Calculated properties

- reaction Rh(hfac)(CO)2* + H* → Rh(CO)2* + Hhfac* on Rh(111), Hhfac: hexafluoroacetylacetone (enol), hfac: hexafluoroacetylacetonate: rev-vdW-DF2 (remark: the saddle is only one stage's, and another may be higher; DFT didn't follow the whole path) Rh-O distance in the transition state (breaking bond) 2.94 Å, O-H distance in the transition state (forming bond) 0.98 Å, magnitude of the transition state's imaginary frequency (rigid slab) 49 cm-1, net Bader charge on the adsorbate in the transition state -0.78 e, zero-point correction to the forward barrier 0.11 eV